DFT results

We ran rev-vdW-DF2//r2SCAN+rVV10 on the reaction [C6H4N3]* + MoCl5 → Cl* + [C6H4N3]MoCl4 at a full inhibitor layer of benzotriazole (bound by benzotriazole + OH* → C6H4N3* + H2O; 3.6 per nm²), less one molecule per cell, on amorphous Al2O3 with 7.2 OH per nm² (1.11 nm² cell) (remark: not checked against measurements; one patch of a glass that a learned potential made; the slab has a lower form) and found that its reaction energy (from the separated reactants to the separated products) is 0.48 eV.
When atomic H adsorbed on Rh(111) precovered with 7.0 Cl per nm² (1.01 nm² cell) is calculated with rev-vdW-DF2, the shortest bond from adsorbate H to surface Rh is 1.80 Å.
When a single layer of NbOI2-type NbOCl2 (at +2% strain along the halogen-bridged axis with the other axis held, in a form with no polar shift, on the polar form's lattice) is calculated with HSE06 on r2SCAN+rVV10 geometries (remark: not checked against measurements), the energy relative to the polar form is 73.29 meV per 8-atom cell.
We ran DFT (r2SCAN) on non-polar orthorhombic (Pbcn) Hf0.5Zr0.5O2 with Ga on 6.25% of the cation sites and F on 3.12% of the anion sites (stress-free, one quasi-random Hf15Zr15Ga2O62F2 cell) (remark: not checked against measurements) and found that its shortest edge of the pseudocubic cell is 4.931 Å, its middle edge of the pseudocubic cell is 5.208 Å and its longest edge of the pseudocubic cell is 5.713 Å.
When the Zn-vacancy pair (Zn_Si–V_Si) in Si (charge q = -2, electron spin 1, symmetry ≈ C_3v) is calculated with PBEsol on HSE06 geometries (remark: such values missed their lab check; not corrected for spin contamination), the zero-field splitting D (spin-spin part only) is 366 MHz and the size of the zero-field splitting E (spin-spin part only) is 0.00 MHz.
When one Ir atom on a free-standing octahedral (1T) HfSe2 monolayer missing one Se atom from its upper face (deposited from above, final relaxed position) is calculated with r2SCAN+rVV10 (remark: the spin state depends on the k-mesh), the Hirshfeld moment of Ir is 0.02 μB and the net spin moment is 1 μB.
When the reaction H2* + F* → HF* + H* on Ru(0001) is calculated with rev-vdW-DF2, the H-H distance in the transition state (breaking bond) is 1.01 Å, the H-F distance in the transition state (forming bond) is 1.28 Å, the magnitude of the transition state's imaginary frequency (rigid slab) is 808 cm-1, the net Bader charge on the adsorbate in the transition state is -0.50 e and the zero-point correction to the forward barrier is -0.02 eV.
We ran HSE06 on r2SCAN geometries on an O atom (bonded to 3 In and 1 Zn at 1.96 to 2.26 Å) in amorphous phase of In-Ga-Zn-O with 3:1:1 cation stoichiometry (defect-free, melt-quenched sample 1) (remark: such values missed their lab check; a learned potential made the glass) and found that its quadrupole coupling C_Q of ¹⁷O is -2.41 MHz.